Calculated properties

a-InGaZnO (In:Ga:Zn = 3:1:2) with one O atom replaced by N, at an O site originally bonded to In at 2.08 Å, In at 2.16 Å, In at 2.20 Å, In at 2.28 Å / HISS (remark: a learned potential made the glass; not checked against measurements, and a related check on crystals missed; one site in one model) / ΔE for filling V_O with ½N2 (q = 0 → -1, EF = E_CBM, negative if favorable): -0.24 eV / ΔE for filling V_O with ½N2 (q = +2 → -1, EF = E_CBM, negative if favorable): -1.64 eV
a-InGaZnO (In:Ga:Zn = 1:1:2) with one O atom replaced by Cl, at an O site originally bonded to Zn at 1.98 Å, In at 2.11 Å, Zn at 2.13 Å, In at 2.21 Å / HSE06 (remark: a learned potential made the glass; not checked against measurements; one site in one model) / ΔE for filling V_O with ½Cl2 (q = 0 → +1, EF = E_CBM, negative if favorable): -1.61 eV / ΔE for filling V_O with ½Cl2 (q = +2 → +1, EF = E_CBM, negative if favorable): -2.38 eV
amorphous InGaZnO4 (quenching rate = 270 K/ps) with one O atom replaced by Cl, mean over sites / HISS (remark: a learned potential made the glass; not checked against measurements; the sites that gave a value needn't be typical) / ΔE for filling V_O with ½Cl2 (q = 0 → +1, EF = E_CBM, negative if favorable): -1.71 eV / ΔE for filling V_O with ½Cl2 (q = +2 → +1, EF = E_CBM, negative if favorable): -2.51 eV
F on O's site in amorphous Ga-Zn oxide (Ga:Zn = 1:1), at an O site originally bonded to Ga at 1.79 Å, Zn at 1.90 Å, Zn at 1.95 Å / r2SCAN (remark: a learned potential made the glass; not checked against measurements; one site in one model) / ΔE for filling V_O with ½F2 (q = 0 → +1, EF = E_CBM, negative if favorable): -4.21 eV / ΔE for filling V_O with ½F2 (q = +2 → +1, EF = E_CBM, negative if favorable): -5.42 eV
N_O in amorphous In-Ga oxide (In:Ga = 2:1), at an O site originally bonded to Ga at 1.85 Å, In at 2.17 Å, In at 2.18 Å, Ga at 2.23 Å / HSE06 (remark: a learned potential made the glass; not checked against measurements, and a related check on crystals missed; one site in one model) / ΔE for filling V_O with ½N2 (q = 0 → -1, EF = E_CBM, negative if favorable): 0.23 eV / ΔE for filling V_O with ½N2 (q = +2 → -1, EF = E_CBM, negative if favorable): 0.91 eV
a-InGaZnO (In:Ga:Zn = 2:3:1) with one O atom replaced by F, at an O site originally bonded to Ga at 1.86 Å, Zn at 2.05 Å, In at 2.10 Å, In at 2.30 Å / HSE06 (relaxed in HSE06) (remark: a learned potential made the glass; not checked against measurements; one site in one model) / ΔE for filling V_O with ½F2 (q = 0 → +1, EF = E_CBM, negative if favorable): -3.89 eV / ΔE for filling V_O with ½F2 (q = +2 → +1, EF = E_CBM, negative if favorable): -3.27 eV
a-InGaZnO (In:Ga:Zn = 3:2:1) with one O atom replaced by F, at an O site originally bonded to Ga at 1.97 Å, In at 2.12 Å, In at 2.19 Å, In at 2.22 Å / HISS (remark: a learned potential made the glass; not checked against measurements; one site in one model) / ΔE for filling V_O with ½F2 (q = 0 → +1, EF = E_CBM, negative if favorable): -5.07 eV / ΔE for filling V_O with ½F2 (q = +2 → +1, EF = E_CBM, negative if favorable): -5.46 eV
a-InGaZnO (In:Ga:Zn = 1:4:1) with one O atom replaced by N, at an O site originally bonded to Ga at 1.80 Å, Ga at 1.81 Å, Ga at 2.03 Å / HSE06 (relaxed in HSE06) (remark: a learned potential made the glass; not checked against measurements, and a related check on crystals missed; one site in one model) / ΔE for filling V_O with ½N2 (q = 0 → -1, EF = E_CBM, negative if favorable): 1.01 eV / ΔE for filling V_O with ½N2 (q = +2 → -1, EF = E_CBM, negative if favorable): -1.35 eV
N on O's site in amorphous In-Ga oxide (In:Ga = 1:2), at an O site originally bonded to Ga at 1.78 Å, In at 2.05 Å, In at 2.12 Å / HSE06 (remark: a learned potential made the glass; not checked against measurements, and a related check on crystals missed; one site in one model) / ΔE for filling V_O with ½N2 (q = 0 → -1, EF = E_CBM, negative if favorable): 0.96 eV / ΔE for filling V_O with ½N2 (q = +2 → -1, EF = E_CBM, negative if favorable): -0.62 eV
Cl_O in amorphous In-Zn oxide (In:Zn = 2:1), at an O site originally bonded to In at 2.10 Å, In at 2.18 Å, In at 2.26 Å, In at 2.26 Å / HSE06 (remark: a learned potential made the glass; not checked against measurements; one site in one model) / ΔE for filling V_O with ½Cl2 (q = 0 → +1, EF = E_CBM, negative if favorable): -2.46 eV / ΔE for filling V_O with ½Cl2 (q = +2 → +1, EF = E_CBM, negative if favorable): -1.69 eV
a-InGaZnO (In:Ga:Zn = 4:1:1) with one O atom replaced by F, at an O site originally bonded to Ga at 1.82 Å, In at 2.11 Å, In at 2.17 Å / HSE06 (remark: a learned potential made the glass; not checked against measurements; one site in one model) / ΔE for filling V_O with ½F2 (q = 0 → +1, EF = E_CBM, negative if favorable): -4.81 eV / ΔE for filling V_O with ½F2 (q = +2 → +1, EF = E_CBM, negative if favorable): -3.97 eV
N on O's site in amorphous Ga-Zn oxide (Ga:Zn = 1:5), at an O site originally bonded to Ga at 1.82 Å, Zn at 1.96 Å, Zn at 2.02 Å, Zn at 2.38 Å / HSE06 (relaxed in HSE06) (remark: a learned potential made the glass; not checked against measurements, and a related check on crystals missed; one site in one model) / ΔE for filling V_O with ½N2 (q = 0 → -1, EF = E_CBM, negative if favorable): 0.07 eV / ΔE for filling V_O with ½N2 (q = +2 → -1, EF = E_CBM, negative if favorable): -1.47 eV
a-InGaZnO (In:Ga:Zn = 5:1:6) with one O atom replaced by N, at an O site originally bonded to Zn at 1.90 Å, Zn at 1.93 Å, In at 2.09 Å / HSE06 (remark: a learned potential made the glass; not checked against measurements, and a related check on crystals missed; one site in one model) / ΔE for filling V_O with ½N2 (q = 0 → -1, EF = E_CBM, negative if favorable): 0.94 eV / ΔE for filling V_O with ½N2 (q = +2 → -1, EF = E_CBM, negative if favorable): 1.26 eV
a-InGaZnO (In:Ga:Zn = 1:2:1) with one O atom replaced by N, at an O site originally bonded to Ga at 1.84 Å, Ga at 1.93 Å, In at 2.10 Å, Zn at 2.30 Å / HSE06 (remark: a learned potential made the glass; not checked against measurements, and a related check on crystals missed; one site in one model) / ΔE for filling V_O with ½N2 (q = 0 → -1, EF = E_CBM, negative if favorable): -0.13 eV / ΔE for filling V_O with ½N2 (q = +2 → -1, EF = E_CBM, negative if favorable): -0.86 eV
a-InGaZnO (In:Ga:Zn = 2:1:3) with one O atom replaced by F, at an O site originally bonded to Zn at 1.94 Å, Zn at 1.97 Å, In at 2.12 Å, In at 2.27 Å / DD-PBE0 (remark: a learned potential made the glass; not checked against measurements; one site in one model) / ΔE for filling V_O with ½F2 (q = 0 → +1, EF = E_CBM, negative if favorable): -3.89 eV / ΔE for filling V_O with ½F2 (q = +2 → +1, EF = E_CBM, negative if favorable): -4.25 eV
Cl on O's site in amorphous In-Ga oxide (In:Ga = 1:5), at an O site originally bonded to Ga at 1.91 Å, Ga at 2.06 Å, Ga at 2.07 Å, In at 2.33 Å / HSE06 (remark: a learned potential made the glass; not checked against measurements; one site in one model; includes a lasting rearrangement of the glass) / ΔE for filling V_O with ½Cl2 (q = 0 → +1, EF = E_CBM, negative if favorable): -1.68 eV / ΔE for filling V_O with ½Cl2 (q = +2 → +1, EF = E_CBM, negative if favorable): -2.01 eV
a-InGaZnO (In:Ga:Zn = 1:1:4) with one O atom replaced by Cl, at an O site originally bonded to Zn at 1.97 Å, Zn at 1.97 Å, In at 2.08 Å, In at 2.48 Å / DD-PBE0 (remark: a learned potential made the glass; not checked against measurements; one site in one model; includes a lasting rearrangement of the glass) / ΔE for filling V_O with ½Cl2 (q = 0 → +1, EF = E_CBM, negative if favorable): -1.43 eV / ΔE for filling V_O with ½Cl2 (q = +2 → +1, EF = E_CBM, negative if favorable): -2.53 eV
amorphous In2O3 with one O atom replaced by F, at an O site originally bonded to In at 2.09 Å, In at 2.10 Å, In at 2.17 Å / r2SCAN (remark: a learned potential made the glass; not checked against measurements; one site in one model) / ΔE for filling V_O with ½F2 (q = 0 → +1, EF = E_CBM, negative if favorable): -5.54 eV / ΔE for filling V_O with ½F2 (q = +2 → +1, EF = E_CBM, negative if favorable): -4.44 eV
F on O's site in amorphous In-Zn oxide (In:Zn = 1:3), at an O site originally bonded to Zn at 1.96 Å, Zn at 1.96 Å, Zn at 2.00 Å, Zn at 2.05 Å / HSE06 (remark: a learned potential made the glass; not checked against measurements; one site in one model) / ΔE for filling V_O with ½F2 (q = 0 → +1, EF = E_CBM, negative if favorable): -4.87 eV / ΔE for filling V_O with ½F2 (q = +2 → +1, EF = E_CBM, negative if favorable): -4.89 eV
Cl_O in amorphous In-Ga oxide (In:Ga = 1:1), at an O site originally bonded to Ga at 2.02 Å, In at 2.09 Å, In at 2.17 Å, In at 2.33 Å / r2SCAN (remark: a learned potential made the glass; not checked against measurements; one site in one model) / ΔE for filling V_O with ½Cl2 (q = 0 → +1, EF = E_CBM, negative if favorable): -1.15 eV / ΔE for filling V_O with ½Cl2 (q = +2 → +1, EF = E_CBM, negative if favorable): -2.23 eV
a-InGaZnO (In:Ga:Zn = 10:1:1) with one O atom replaced by F, at an O site originally bonded to In at 2.07 Å, In at 2.10 Å, In at 2.16 Å / HSE06 (relaxed in HSE06) (remark: a learned potential made the glass; not checked against measurements; one site in one model) / ΔE for filling V_O with ½F2 (q = 0 → +1, EF = E_CBM, negative if favorable): -4.83 eV
F on O's site in amorphous In-Ga-Zn oxide (In:Ga:Zn = 2:1:1), at an O site originally bonded to Ga at 1.86 Å, Ga at 1.88 Å, Zn at 2.10 Å, In at 2.14 Å / HSE06 (remark: a learned potential made the glass; not checked against measurements; one site in one model) / ΔE for filling V_O with ½F2 (q = 0 → +1, EF = E_CBM, negative if favorable): -4.17 eV / ΔE for filling V_O with ½F2 (q = +2 → +1, EF = E_CBM, negative if favorable): -4.36 eV
a-InGaZnO (In:Ga:Zn = 1:3:2) with one O atom replaced by F, at an O site originally bonded to Ga at 1.84 Å, Ga at 1.85 Å, Zn at 1.99 Å / DD-PBE0 (remark: a learned potential made the glass; not checked against measurements; one site in one model) / ΔE for filling V_O with ½F2 (q = 0 → +1, EF = E_CBM, negative if favorable): -3.21 eV / ΔE for filling V_O with ½F2 (q = +2 → +1, EF = E_CBM, negative if favorable): -5.16 eV
Cl on O's site in amorphous In-Ga-Zn oxide (In:Ga:Zn = 1:3:6), at an O site originally bonded to Ga at 1.85 Å, Zn at 1.96 Å, Zn at 2.05 Å, In at 2.63 Å / HSE06 (relaxed in HSE06) (remark: a learned potential made the glass; not checked against measurements; one site in one model) / ΔE for filling V_O with ½Cl2 (q = 0 → +1, EF = E_CBM, negative if favorable): -1.75 eV / ΔE for filling V_O with ½Cl2 (q = +2 → +1, EF = E_CBM, negative if favorable): -1.78 eV
amorphous Ga2O3 with one O atom replaced by Cl, at an O site originally bonded to Ga at 1.81 Å, Ga at 1.89 Å, Ga at 1.90 Å / HISS (remark: a learned potential made the glass; not checked against measurements; one site in one model) / ΔE for filling V_O with ½Cl2 (q = 0 → +1, EF = E_CBM, negative if favorable): -0.13 eV / ΔE for filling V_O with ½Cl2 (q = +2 → +1, EF = E_CBM, negative if favorable): -4.00 eV
F_O in amorphous In-Zn oxide (In:Zn = 1:2), at an O site originally bonded to Zn at 1.92 Å, Zn at 1.99 Å, Zn at 2.06 Å, In at 2.28 Å / DD-PBE0 (remark: a learned potential made the glass; not checked against measurements; one site in one model; includes a lasting rearrangement of the glass) / ΔE for filling V_O with ½F2 (q = 0 → +1, EF = E_CBM, negative if favorable): -4.31 eV / ΔE for filling V_O with ½F2 (q = +2 → +1, EF = E_CBM, negative if favorable): -4.50 eV